Computed values

formula	symmetry	system	theory	remark	result
Sc2Pt10SbAs	I4/mmm	-	DFT (r2SCAN)	-	enthalpy of formation -0.81 eV per atom
VPt3	P21/m	(001) surface, 8.9 Å film	DFT (r2SCAN)	doubtful	total magnetic moment per atom 0.09 μ_B/atom